Computed values

When free carriers (electrons) in Hf$_{2}$ZrNi$_{4}$Sb$_{4}$ (I$\bar{4}$2m) is calculated with HSE06+SOC, the thermoelectric power at 600 K and a carrier density of 1e+18 cm⁻³ is -637 uV/K, the thermoelectric power at 600 K and a carrier density of 1e+19 cm⁻³ is -442 uV/K, the thermoelectric power at 600 K and a carrier density of 1e+20 cm⁻³ is -250 uV/K and the thermoelectric power at 600 K and a carrier density of 1e+21 cm⁻³ is -95 uV/K.
When free carriers (electrons) in InAlTeO$_{6}$ (P$\bar{3}$1c) is calculated with r2SCAN+SOC, the thermoelectric power at 600 K and a carrier density of 1e+18 cm⁻³ is -432 uV/K, the thermoelectric power at 600 K and a carrier density of 1e+19 cm⁻³ is -239 uV/K and the thermoelectric power at 600 K and a carrier density of 1e+20 cm⁻³ is -84 uV/K.
We ran r2SCAN+SOC on holes in CaTiO3 (Cmcm) and found that its thermoelectric power at 600 K and a carrier density of 1e+18 cm⁻³ is 726 uV/K, its thermoelectric power at 600 K and a carrier density of 1e+19 cm⁻³ is 528 uV/K, its thermoelectric power at 600 K and a carrier density of 1e+20 cm⁻³ is 331 uV/K and its thermoelectric power at 600 K and a carrier density of 1e+21 cm⁻³ is 150 uV/K.
When holes in InSb2Se (C2/m) is calculated with HSE06+SOC, the thermoelectric power at 600 K and a carrier density of 1e+18 cm⁻³ is 48 uV/K, the thermoelectric power at 600 K and a carrier density of 1e+19 cm⁻³ is 190 uV/K, the thermoelectric power at 600 K and a carrier density of 1e+20 cm⁻³ is 146 uV/K and the thermoelectric power at 600 K and a carrier density of 1e+21 cm⁻³ is 33 uV/K.
We ran r2SCAN+SOC on free carriers (electrons) in Ca$_{2}$BiO$_{2}$(AsO$_{4}$) (Cmc2$_{1}$) and found that its thermoelectric power at 600 K and a carrier density of 1e+18 cm⁻³ is -652 uV/K, its thermoelectric power at 600 K and a carrier density of 1e+19 cm⁻³ is -454 uV/K, its thermoelectric power at 600 K and a carrier density of 1e+20 cm⁻³ is -258 uV/K and its thermoelectric power at 600 K and a carrier density of 1e+21 cm⁻³ is -72 uV/K.
When p-type conduction in Mg$_{2}$Si$_{5}$N$_{8}$ (Cc) is calculated with r2SCAN+SOC, the thermoelectric power at 600 K and a carrier density of 1e+18 cm⁻³ is 753 uV/K, the thermoelectric power at 600 K and a carrier density of 1e+19 cm⁻³ is 555 uV/K, the thermoelectric power at 600 K and a carrier density of 1e+20 cm⁻³ is 356 uV/K and the thermoelectric power at 600 K and a carrier density of 1e+21 cm⁻³ is 160 uV/K.
We ran r2SCAN+SOC on electrons in BaF4 (P21/m) and found that its thermoelectric power at 600 K and a carrier density of 1e+18 cm⁻³ is -880 uV/K, its thermoelectric power at 600 K and a carrier density of 1e+19 cm⁻³ is -682 uV/K, its thermoelectric power at 600 K and a carrier density of 1e+20 cm⁻³ is -483 uV/K and its thermoelectric power at 600 K and a carrier density of 1e+21 cm⁻³ is -282 uV/K.
We ran HSE06+SOC on p-type conduction in hexagonal tungsten bronze-type AlF$_{3}$ and found that its thermoelectric power at 600 K and a carrier density of 1e+18 cm⁻³ is 818 uV/K, its thermoelectric power at 600 K and a carrier density of 1e+19 cm⁻³ is 620 uV/K, its thermoelectric power at 600 K and a carrier density of 1e+20 cm⁻³ is 422 uV/K and its thermoelectric power at 600 K and a carrier density of 1e+21 cm⁻³ is 228 uV/K.
We ran HSE06+SOC on p-type conduction in La$_{2}$O(CN$_{2}$)$_{2}$ (C2/c) and found that its thermoelectric power at 600 K and a carrier density of 1e+18 cm⁻³ is 758 uV/K, its thermoelectric power at 600 K and a carrier density of 1e+19 cm⁻³ is 560 uV/K, its thermoelectric power at 600 K and a carrier density of 1e+20 cm⁻³ is 362 uV/K and its thermoelectric power at 600 K and a carrier density of 1e+21 cm⁻³ is 171 uV/K.
When p-type conduction in Ba$_{2}$P$_{2}$TeO$_{9}$ (P$\bar{1}$) is calculated with r2SCAN+SOC, the thermoelectric power at 600 K and a carrier density of 1e+18 cm⁻³ is 730 uV/K, the thermoelectric power at 600 K and a carrier density of 1e+19 cm⁻³ is 532 uV/K, the thermoelectric power at 600 K and a carrier density of 1e+20 cm⁻³ is 333 uV/K and the thermoelectric power at 600 K and a carrier density of 1e+21 cm⁻³ is 130 uV/K.
We ran r2SCAN+SOC on p-type conduction in LuSBr (Pmmn) and found that its thermoelectric power at 600 K and a carrier density of 1e+18 cm⁻³ is 605 uV/K, its thermoelectric power at 600 K and a carrier density of 1e+19 cm⁻³ is 409 uV/K, its thermoelectric power at 600 K and a carrier density of 1e+20 cm⁻³ is 227 uV/K and its thermoelectric power at 600 K and a carrier density of 1e+21 cm⁻³ is 98 uV/K.
When free carriers (electrons) in LaGeS$_{3}$ (P2$_{1}$/c) is calculated with r2SCAN+SOC, the thermoelectric power at 600 K and a carrier density of 1e+18 cm⁻³ is -686 uV/K, the thermoelectric power at 600 K and a carrier density of 1e+19 cm⁻³ is -488 uV/K, the thermoelectric power at 600 K and a carrier density of 1e+20 cm⁻³ is -294 uV/K and the thermoelectric power at 600 K and a carrier density of 1e+21 cm⁻³ is -120 uV/K.
We ran r2SCAN+SOC on free carriers (electrons) in orthorhombic Sc$_{2}$W$_{3}$O$_{12}$ and found that its thermoelectric power at 600 K and a carrier density of 1e+18 cm⁻³ is -692 uV/K, its thermoelectric power at 600 K and a carrier density of 1e+19 cm⁻³ is -493 uV/K, its thermoelectric power at 600 K and a carrier density of 1e+20 cm⁻³ is -296 uV/K and its thermoelectric power at 600 K and a carrier density of 1e+21 cm⁻³ is -110 uV/K.
We ran r2SCAN+SOC on free carriers (electrons) in Cu$_{2}$CdSnTe$_{3}$Se (Cm) (remark: The undoped crystal's own electrons and holes change the coefficient by 10 μV/K or more up to 10¹⁹ per cm³ at 300 K, up to 10¹⁹ at 600 K and up to 10²⁰ at 900 K, and the second set's often at heavier doping and lower temperature too. Those values hang on the gap, and on giving electrons and holes the same relaxation time. r2SCAN usually makes a gap too narrow. HSE06 gives these bands a gap of 0.51 eV) and found that its thermoelectric power at 600 K and a carrier density of 1e+18 cm⁻³ is -61 uV/K, its thermoelectric power at 600 K and a carrier density of 1e+19 cm⁻³ is -103 uV/K and its thermoelectric power at 600 K and a carrier density of 1e+20 cm⁻³ is -96 uV/K.
When free carriers (electrons) in PdSO$_{4}$ (C2/c) is calculated with r2SCAN+SOC (remark: The undoped crystal's own electrons and holes change the coefficient by 10 μV/K or more up to 10¹⁸ per cm³ at 900 K, and the second set's often at heavier doping and lower temperature too. Those values hang on the gap, and on giving electrons and holes the same relaxation time. r2SCAN usually makes a gap too narrow. HSE06 gives these bands a gap of 3.15 eV), the thermoelectric power at 600 K and a carrier density of 1e+18 cm⁻³ is -747 uV/K, the thermoelectric power at 600 K and a carrier density of 1e+19 cm⁻³ is -549 uV/K, the thermoelectric power at 600 K and a carrier density of 1e+20 cm⁻³ is -351 uV/K and the thermoelectric power at 600 K and a carrier density of 1e+21 cm⁻³ is -158 uV/K.
We ran r2SCAN+SOC on p-type conduction in BeZnSi$_{2}$As$_{4}$ (I$\bar{4}$) and found that its thermoelectric power at 600 K and a carrier density of 1e+18 cm⁻³ is 582 uV/K, its thermoelectric power at 600 K and a carrier density of 1e+19 cm⁻³ is 386 uV/K, its thermoelectric power at 600 K and a carrier density of 1e+20 cm⁻³ is 206 uV/K and its thermoelectric power at 600 K and a carrier density of 1e+21 cm⁻³ is 83 uV/K.